[PBEsol (partly with r²SCAN force constants) + T-matrix and Boltzmann transport] zinc-blende GeSi [F-43m], interstitial Al, ordered model, charge +1, no free-carrier scattering, 1e20 defects/cm³ (remark: the same calculation in r2SCAN missed its lab check on dopants that give free carriers; from a small supercell, whose images affect the defect strongly; the real, disordered material conducts heat much less well): κph at 300 K for a 20 nm phonon-boundary scattering length = 7.39 W m⁻¹ K⁻¹, κph at 300 K for a 100 nm phonon-boundary scattering length = 15.4 W m⁻¹ K⁻¹, κph at 300 K for a 1000 nm phonon-boundary scattering length = 31.5 W m⁻¹ K⁻¹
[rev-vdW-DF2] elementary step NH₃(ads) + Cl(ads) → NH₂(ads) + HCl(ads) on the Si-terminated (111) surface of CoSi₂ (remark: not checked against measurements): ΔEr (each adsorbed species calculated separately) = 0.73 eV
[r²SCAN] amorphous indium zinc oxide with an atomic In:Zn ratio of 5:1, In atom (bonded to 6 O; 3.91 Å from the defect) (the higher in coupling of 2 such) at an O vacancy holding two H (charge 0; as two H on metals; the missing O was bonded to 4 In and 1 Zn; nearest metals Zn at 1.7 Å, In at 2.4 Å, In at 2.6 Å, In at 2.7 Å and In at 2.7 Å) (remark: such values missed their lab check, which had only other elements; a learned potential made the glass): ¹¹⁵In quadrupole coupling C_Q (eQV_zz/h) = 228 MHz, electric-field-gradient (EFG) asymmetry η = 0.37
[rev-vdW-DF2] bare (-111) surface of monoclinic HfO₂, band of the rock of CH3 bonded to N (the highest in wavenumber of 3 such; one mode per cell) at the reacting site after the step SiMe3(NMe2) → SiMe3* + NMe2*, 1.3 nm² cell (remark: such values missed their lab check in r2SCAN+rVV10; the product may have lower forms): harmonic wavenumber = 1168 cm-1
[RPBE on r²SCAN geometries] molybdenum [#229], Ag diffusing by the vacancy mechanism, on Mo's site, paired with a vacancy of Mo (remark: not checked against measurements): barrier to long-range 3D migration = 1.21 eV, highest transition-state energy among the impurity hops, referenced to the ground-state impurity–vacancy complex = 0.48 eV, binding energy of the solute–vacancy pair (positive values mean binding) = 0.53 eV
[B2GP-PLYP-D3(BJ)//ωB97X-D3(BJ)] the gas-phase ion-pair formation e⁻ + InH3(OH2) → InH2(OH2)⁺ + H⁻ + e⁻ (remark: not checked against measurements): thermodynamic threshold (T = 0 K) = 8.25 eV
[r²SCAN] In-doped layered hexagonal GaN (33.3% of cation sites, layers held flat), clamped to the wurtzite phase's (0001) plane at +2% biaxial strain, one quasi-random Ga32In16N48 cell (remark: not checked against measurements): ΔE vs. wurtzite film = 423.1 meV per formula unit
[PBEsol] amorphous SiO2 with 4.1 OH per nm², band of the rock of CH3 bonded to C (mixed with the C-C stretch of CH2 bonded to C and Si; skeletal bend at Si bonded to C and three O; the lower in wavenumber of 2 such; one mode per cell) at the reacting site after the step O-H* + Si(nPr)(OMe)3 → O-Si(nPr)(OMe)2* + MeOH, 1.5 nm² cell (remark: such values missed their lab check in r2SCAN+rVV10; one small patch, and a learned potential made the glass; the product may have lower forms): harmonic wavenumber = 891 cm-1